Calculated properties

[PBEsol + dilute-defect thermodynamics] Pd2Al3 (P-3m1), 0.2 at.% excess Pd (remark: the same calculation in r2SCAN missed its lab check on diffusion in compounds; a lower path may exist): effective activation energy at 300 °C of diffusion by the Al antisite-vacancy pair, formation plus migration (in the basal plane) = 4.38 eV, effective activation energy at 300 °C of diffusion by the Pd antisite-vacancy pair, formation plus migration (in the basal plane) = 4.28 eV, effective activation energy at 300 °C of diffusion by the divacancy, formation plus migration (in the basal plane) = 4.13 eV